Calculations on a C atom (in C8H23HfN4; bonded to 3 H and C; one of 2 alike) of the adsorbed product of the step O-Hf(NEtMe)3* + Me2NNH2 → O-Hf(NEtMe)2(NHNMe2)* + HNEtMe (earlier: Hf(NEtMe)4 binds at O-H and loses NEtMe as HNEtMe) on α-cristobalite SiO2(101) with 4.9 Q³ silanols/nm² (coverage 0.61 per nm²) with r²SCAN+rVV10 (remark: the product may have lower forms) yield an interatomic distance between bonded C and H atoms of 1.09 Å, a d_C-C of 1.53 Å and a perpendicular height above the outermost heavy atom of the adsorbate-free substrate of 1.7 Å.

With r²SCAN+rVV10, we obtain for a C atom (bonded to 2 H, C and Si) of intact adsorbed (3-aminopropyl)triethoxysilane on hydroxylated monoclinic HfO2(-111), with 2.3 terminal OH and 2.3 bridging OH per nm² (coverage 0.76 per nm²) (remark: partly dissociated, with a bond stretched by over 18%; a bond of the surface opens) an interatomic distance between bonded C and H atoms of 1.10 Å, a d_C-C of 1.53 Å, an interatomic distance between bonded C and Si atoms of 1.93 Å and a perpendicular height above the outermost heavy atom of the adsorbate-free substrate of 1.5 Å.

With r²SCAN+rVV10, we obtain for a C atom (in C5H9O2; bonded to H, O and 2 C) of reacted acetylacetone (enol) (turned into C5H9O2 (with H from the slab, on Si)) on Si(100)-(2×1) with two H atoms per dimer, one at each end (coverage 0.85 per nm²) (remark: other products may be lower) an interatomic distance between bonded C and H atoms of 1.10 Å, an interatomic distance between bonded C and O atoms of 1.46 Å, a shortest C-C bond distance of 1.50 Å, a longest C–C bond length of 1.52 Å and a perpendicular height above the outermost heavy atom of the adsorbate-free substrate of 1.8 Å.

With r²SCAN+rVV10, we obtain for a C atom (in C2H5S; bonded to 3 H and C) of the adsorbed product of the step OH* + EtSH → SEt* + H2O on hydroxylated hexagonal La2O3(0001) (10.0 OH/nm²) (coverage 0.83 per nm²) (remark: one of several forms of this termination; the surface is metastable, as it has a lower form; the product may have lower forms) an interatomic distance between bonded C and H atoms of 1.09 Å, a d_C-C of 1.52 Å and a perpendicular height above the outermost heavy atom of the adsorbate-free substrate of 2.6 Å.

With r²SCAN+rVV10, we obtain for a C atom (bonded to H and 2 C, and to Mo of the surface) of intact adsorbed (benzene)(1,3-cyclohexadiene)ruthenium on O-covered Mo(110) (0.50 ML, threefold sites, 2×1) (coverage 0.89 per nm²) (remark: partly dissociated, with a bond stretched by over 18%; at best metastable, as a reacted form is lower) an interatomic distance between bonded C and H atoms of 1.09 Å, a shortest C-C bond distance of 1.45 Å, a longest C–C bond length of 1.46 Å, a C–Mo bond length to the surface of 2.44 Å and a perpendicular height above the outermost heavy atom of the adsorbate-free substrate of 1.2 Å.

With RPBE at r²SCAN's lattice, we obtain for the H_i-C_Si associate in 4H-carborundum (4H polytype, charge -1, Cs symmetry) a d(C–H) at the defect of 1.115 Å.

With r²SCAN+rVV10, we obtain for a C atom (in C4H12NSi; bonded to 3 H and N; one of 2 alike) of reacted SiMe2(NMe2)2 (split into C4H12NSi (on Al and N) and C2H6N (on Al)) on clean AlN(10-10) (coverage 1.08 per nm²) (remark: other products may be lower) an interatomic distance between bonded C and H atoms of 1.09 Å, an interatomic distance between bonded C and N atoms of 1.48 Å and a perpendicular height above the outermost heavy atom of the adsorbate-free substrate of 2.7 Å.

With r²SCAN+rVV10, we obtain for a C atom (bonded to 2 H, C and S) of intact adsorbed EtSH on amorphous Al2O3 with 7.2 F atoms/nm² (coverage 0.90 per nm²) (remark: one small patch, and a learned potential made the glass; the surface is metastable, as it has a lower form; a bond of the surface opens) an interatomic distance between bonded C and H atoms of 1.09 Å, a d_C-C of 1.51 Å, an interatomic distance between bonded C and S atoms of 1.83 Å and a perpendicular height above the outermost heavy atom of the adsorbate-free substrate of 1.6 Å.

With r²SCAN+rVV10, we obtain for a C atom (in C5H5; bonded to H and 2 C, and to Ti of the surface; one of 2 alike) of the adsorbed product of the step RuCp2 → Ru(C5H5)* + C5H5* on bare TiN(100) (coverage 0.86 per nm²) (remark: the product may have lower forms) an interatomic distance between bonded C and H atoms of 1.09 Å, a d_C-C of 1.42 Å, a C–Ti bond length to the surface of 2.65 Å and a perpendicular height above the outermost heavy atom of the adsorbate-free substrate of 2.4 Å.

Calculations on a C atom (in C6H5CoO; bonded to H, 2 C and Co; one of 5 alike) of the adsorbed product of the step CoCp(CO)2 → Co(C5H5)(CO)* + CO* on pristine iridium (111) substrate (coverage 0.98 per nm²) with r²SCAN+rVV10 (remark: the product may have lower forms) yield an interatomic distance between bonded C and H atoms of 1.08 Å, a d_C-C of 1.42 Å, an interatomic distance between bonded C and Co atoms of 2.08 Å and a perpendicular height above the outermost heavy atom of the adsorbate-free substrate of 3.5 Å.

With r²SCAN+rVV10, we obtain for a C atom (bonded to 2 H, O and C; one of 3 alike) of gaseous triethoxoantimony (Sb(OEt)3) (isolated molecule) an interatomic distance between bonded C and H atoms of 1.10 Å, an interatomic distance between bonded C and O atoms of 1.43 Å and a d_C-C of 1.51 Å.

With r²SCAN+rVV10, we obtain for a C atom (bonded to H, N and C, and to Si of the surface) of intact adsorbed pyrrole on clean (001) face of TiSi2 in the C54 structure (coverage 0.64 per nm²) (remark: the thin slab distorts; the surface is metastable, as it has a lower form) an interatomic distance between bonded C and H atoms of 1.10 Å, an interatomic distance between bonded C and N atoms of 1.51 Å, a d_C-C of 1.53 Å, a C–Si bond length to the surface of 1.96 Å and a perpendicular height above the outermost heavy atom of the adsorbate-free substrate of 1.9 Å.

Calculations on a C atom (bonded to 3 H and C; one of 3 alike) of gaseous triethylamine (NEt3) (isolated molecule) with r²SCAN+rVV10 yield an interatomic distance between bonded C and H atoms of 1.09 Å and a d_C-C of 1.52 Å.

Calculations on a C atom (bonded to H and 2 C; one of 6 alike) of intact adsorbed MgCp2 on bare a-InGaZnO4 surface (coverage 0.86 per nm²) with r²SCAN+rVV10 (remark: one small patch, and a learned potential made the glass; partly dissociated, with a bond stretched by over 18%; at best metastable, as a reacted form is lower) yield an interatomic distance between bonded C and H atoms of 1.08 Å, a shortest C-C bond distance of 1.41 Å, a longest C–C bond length of 1.42 Å and a perpendicular height above the outermost heavy atom of the adsorbate-free substrate of 1.5 Å.

Calculations on a C atom (bonded to 2 H and 2 C) of gaseous trichloro(propyl)silane (Si(nPr)Cl3) (isolated molecule) with r²SCAN+rVV10 yield an interatomic distance between bonded C and H atoms of 1.09 Å, a shortest C-C bond distance of 1.52 Å and a longest C–C bond length of 1.53 Å.

Calculations on a C atom (in C9H24HfN3; bonded to 3 H and C; one of 3 alike) of the adsorbed product of the step Ge-H* + Hf(NEtMe)4 → Ge-Hf(NEtMe)3* + HNEtMe on Ge(100)-(2×1), with one H on each dimer atom (coverage 0.78 per nm²) with r²SCAN+rVV10 (remark: the product may have lower forms) yield an interatomic distance between bonded C and H atoms of 1.09 Å, a d_C-C of 1.51 Å and a perpendicular height above the outermost heavy atom of the adsorbate-free substrate of 4.8 Å.